As1 I2 La1 Li2 (I4/mmm) / r2SCAN+rVV10 / formation enthalpy: -1.44 eV/atom
LaFeAsO (P4/nmm) / r2SCAN / formation enthalpy: -2.01 eV/atom
orthorhombic iron ditelluride / r2SCAN / formation enthalpy: -0.07 eV/atom; vs experimental value: formation enthalpy -0.25 eV/atom (ε, 298 K)
O2 Tl3 (P-3m1) / r2SCAN+rVV10 / formation enthalpy: -0.60 eV/atom
double perovskite barium calcium tungstate (Fm-3m) / HSE06 / formation enthalpy: -2.85 eV/atom
silicon nitride imide (Si2N3H) (Cmc2_1) / r2SCAN / formation enthalpy: -1.09 eV/atom
Ba1 Ge2 In6 (P4/mmm) / r2SCAN / formation enthalpy: -0.18 eV/atom
Ga3 La12 Pd1 (Im-3m) / r2SCAN / formation enthalpy: -0.27 eV/atom
Ge2 Li4 O7 Sr1 (Cc) / r2SCAN / formation enthalpy: -2.28 eV/atom
antifluorite magnesium germanide (Fm-3m) / HSE06 / formation enthalpy: -0.32 eV/atom; vs experimental value: formation enthalpy -27.53 kcal/mol, or -0.3979 eV/atom (298 K)
Au1 Pt1 Sc2 (Fm-3m) / r2SCAN / formation enthalpy: -1.07 eV/atom
Ca2 Mg3 Zn1 (P6_3/mmc) / r2SCAN / formation enthalpy: -0.16 eV/atom
Ba2 Ce1 Cs2 O5 (C2) / r2SCAN / formation enthalpy: -2.58 eV/atom
Ir1 Li1 O3 (R3c) / r2SCAN / formation enthalpy: -1.26 eV/atom
H1 Li1 Pd1 (P-6m2) / PBEsol / formation enthalpy: -0.38 eV/atom
palladium phosphide sulfide (PdPS) (P2_1/c) / r2SCAN / formation enthalpy: -0.48 eV/atom
N1 Pd1 Sr1 (P4_2/mmc) / r2SCAN / formation enthalpy: -0.60 eV/atom
H1 Mo1 P2 (R-3m) / r2SCAN+rVV10 / formation enthalpy: -0.36 eV/atom
Li2BiTa3S6 (C2/m) / optB86b-vdW / formation enthalpy: -1.10 eV/atom
LaPt (Cmcm) / r2SCAN / formation enthalpy: -1.27 eV/atom; vs experimental value: formation enthalpy -199 kJ/mol (298 K, high temperature calorimetry)
Cl1 Hf2 N2 (P-3m1) / r2SCAN+rVV10 / formation enthalpy: -1.83 eV/atom
Cd3 I3 Sb1 (Pm) / r2SCAN+rVV10 / formation enthalpy: -0.45 eV/atom
Cu1 O4 Pt3 (Pm-3n) / r2SCAN / formation enthalpy: -0.44 eV/atom
As1 Cd1 Na1 (Pnma) / PBE / formation enthalpy: -0.39 eV/atom